First-principles data

TM run on PtInSi (space group P4/nmm), +1.5% uniaxial strain along [110], other dimensions held finished: calculated bandgap energy = 0.00 eV
PET-MAD-S 1.6 (machine-learned potential) run on K2I3BrF2 (space group No. 107) finished: elastic stiffness coefficient c11 = 19.22 GPa, elastic stiffness coefficient c12 = 17.34 GPa, elastic stiffness coefficient c13 = 6.29 GPa, elastic stiffness coefficient c33 = 86.11 GPa, elastic stiffness coefficient c44 = -4.12 GPa